Computed values

Task: estimate the ωB97M-V/SMD//B3LYP-D4 result for the intermediate in the aqueous cleavage of the Ga-O bond of Ga(OH)2(H2O)-OSn(OH)3 (a cluster model of an oxide of In, Ga, Zn or Sn, such as IGZO or ITO) by H2O2 (keeping its O-O bond) (3 further explicit waters, etchant at 1 mol/L, a path on which the metal first binds the new group; at this point: with the bond whole and a new group other than water on the metal).
Answer: Wiberg bond index of the Ga–O bond to the leaving group 0.49, IAO partial charge of the central Ga 1.38 e and IAO-derived partial atomic charge on the O being displaced -0.83 e

Q: What does ωB97M-V/SMD//B3LYP-D4 give for the intermediate in the aqueous cleavage of the Ga-O bond of Ga(OH)2(H2O)-OIn(OH)2(H2O) (a cluster model of an oxide of In, Ga, Zn or Sn, such as IGZO or ITO) by F⁻ (3 further explicit waters, etchant at 1 mol/L, a path on which the metal first binds the new group; at this point: with the bond whole and a new group other than water on the metal)?
A: The Wiberg bond index of the Ga–O bond to the leaving group is 0.52, the IAO partial charge of the central Ga is 1.33 e, the IAO-derived partial atomic charge on the O being displaced is -0.87 e and the WBI(Ga–F, new bond) is 0.43.

Task: estimate the ωB97M-V/SMD//B3LYP-D4 result for the first transition state in the aqueous cleavage of the Ga-O bond of GaF2(H2O)-OGa(OH)2(H2O) (a cluster model of Ga2O3) by H2O2 (keeping its O-O bond) (3 further explicit waters, etchant at 1 mol/L, a path on which the metal first binds the new group; at this point: Ga-O forms).
Answer: Wiberg bond index of the Ga–O bond to the leaving group 0.50, IAO partial charge of the central Ga 1.41 e, IAO-derived partial atomic charge on the O being displaced -0.83 e and WBI of the forming Ga–O bond 0.08

Task: estimate the ωB97M-V/SMD//B3LYP-D4 result for the transition state in the aqueous cleavage of the Ga-O bond of Ga(OH)2(H2O)-OGa(OH)2(H2O) (a cluster model of Ga2O3) by water (3 further explicit waters, in pure water, hydrolysis; at this point: Ga-O breaks).
Answer: Wiberg bond index of the Ga–O bond to the leaving group 0.16, IAO partial charge of the central Ga 1.34 e and IAO-derived partial atomic charge on the O being displaced -0.87 e

Task: estimate the ωB97M-V/SMD//B3LYP-D4 result for the second intermediate along the pathway by which H$_{3}$PO$_{4}$ breaks the Ga–O bond of GaF$_{2}$(H$_{2}$O)-OGa(OH)$_{2}$(H$_{2}$O) (a cluster representing Ga$_{2}$O$_{3}$) in water (3 further explicit waters, etchant at 1 mol/L, a path on which the metal first binds the new group; at this point: with the bond whole and a new group other than water on the metal).
Answer: Wiberg bond index of the Ga–O bond to the leaving group 0.40, IAO partial charge of the central Ga 1.35 e and IAO-derived partial atomic charge on the O being displaced -0.81 e

Q: What does ωB97M-V/SMD//B3LYP-D4 give for the 1st TS of Ga-O scission in Ga$_{2}$O$_{3}$ wet etching (etchant HBr, water solvent, cluster model Ga(OH)$_{2}$(H$_{2}$O)-OGa(OH)$_{2}$(H$_{2}$O)) (3 further explicit waters, etchant at 1 mol/L, its parts already together, a path on which the metal first binds the new group; at this point: Ga-Br forms)?
A: The Wiberg bond index of the Ga–O bond to the leaving group is 0.47, the IAO partial charge of the central Ga is 1.31 e, the IAO-derived partial atomic charge on the O being displaced is -0.82 e and the WBI of the forming Ga–Br bond is 0.23.

Task: estimate the ωB97M-V/SMD//B3LYP-D4 result for the second transition state in the aqueous cleavage of the Ga-O bond of Ga(OH)2(H2O)-OSn(OH)3 (a cluster model of an oxide of In, Ga, Zn or Sn, such as IGZO or ITO) by oxalic acid (3 further explicit waters, etchant at 1 mol/L, a path on which the metal first binds the new group; at this point: Ga-O forms).
Answer: Wiberg bond index of the Ga–O bond to the leaving group 0.48, IAO partial charge of the central Ga 1.34 e, IAO-derived partial atomic charge on the O being displaced -0.83 e and WBI of the forming Ga–O bond 0.07

Task: estimate the ωB97M-V/SMD//B3LYP-D4 result for the first transition state in the aqueous cleavage of the Ga-O bond of Ga(OH)2(H2O)-OZn(OH)(H2O)2 (a cluster model of an oxide of In, Ga, Zn or Sn, such as IGZO or ITO) by HF with H3O⁺ (3 further explicit waters, etchant at 1 mol/L, its parts already together, a path on which the metal first binds the new group; at this point: Ga-F forms).
Answer: Wiberg bond index of the Ga–O bond to the leaving group 0.55, IAO partial charge of the central Ga 1.38 e, IAO-derived partial atomic charge on the O being displaced -0.92 e and WBI of the forming Ga–F bond 0.07

Q: What does ωB97M-V/SMD//B3LYP-D4 give for the second saddle point along the reaction path for Ga–O bond rupture by HCl in water-solvated Ga(OH)$_{2}$(H$_{2}$O)-OGa(OH)$_{2}$(H$_{2}$O) (cluster model for Ga$_{2}$O$_{3}$) (3 further explicit waters, etchant at 1 mol/L, its parts already together, a path on which the metal first binds the new group; at this point: Ga-O breaks)?
A: The Wiberg bond index of the Ga–O bond to the leaving group is 0.13, the IAO partial charge of the central Ga is 1.21 e and the IAO-derived partial atomic charge on the O being displaced is -0.88 e.

Q: What does ωB97M-V/SMD//B3LYP-D4 give for the intermediate in the aqueous cleavage of the Ga-O bond of Ga(OH)F(H2O)-OGa(OH)2(H2O) (a cluster model of Ga2O3) by H2O2 (keeping its O-O bond) (3 further explicit waters, etchant at 1 mol/L, a path on which the metal first binds the new group; at this point: with the bond whole and a new group other than water on the metal)?
A: The Wiberg bond index of the Ga–O bond to the leaving group is 0.48, the IAO partial charge of the central Ga is 1.39 e and the IAO-derived partial atomic charge on the O being displaced is -0.81 e.

Task: estimate the ωB97M-V/SMD//B3LYP-D4 result for transition state 2 for aqueous-phase rupture of the Ga–O bond by HF plus H$_{3}$O⁺ in a GaF$_{2}$(H$_{2}$O)-OGa(OH)$_{2}$(H$_{2}$O) cluster representing Ga$_{2}$O$_{3}$ (3 further explicit waters, etchant at 1 mol/L, its parts already together, a path on which the metal first binds the new group; at this point: Ga-O breaks).
Answer: Wiberg bond index of the Ga–O bond to the leaving group 0.08, IAO partial charge of the central Ga 1.49 e and IAO-derived partial atomic charge on the O being displaced -0.88 e

Task: estimate the ωB97M-V/SMD//B3LYP-D4 result for the third transition state in the aqueous cleavage of the Ga-O bond of Ga(OH)2(H2O)-OSi(OH)3 (a cluster model of a silicate of Ga) by HCl (3 further explicit waters, etchant at 1 mol/L, its parts already together, a path on which the metal first binds the new group; at this point: Ga-O breaks).
Answer: Wiberg bond index of the Ga–O bond to the leaving group 0.08, IAO partial charge of the central Ga 1.23 e and IAO-derived partial atomic charge on the O being displaced -0.88 e